First-principles data

* Cu1 Ni3 O6 (space group R3, #146), neutral oxygen vacancy: r2SCAN change in total supercell magnetisation on introducing a vacancy 2 μ_B
* Y4HfN5 (space group I4), neutral N vacancy: r2SCAN change in total supercell magnetisation on introducing a vacancy 0.00 μ_B
* monoclinic aluminum niobate (space group C2/m, #12), neutral niobium vacancy: r2SCAN change in total supercell magnetisation on introducing a vacancy 1 μ_B
* MgHgS2 (space group P-4m2), neutral S vacancy: HSE06 change in total supercell magnetisation on introducing a vacancy 0.00 μ_B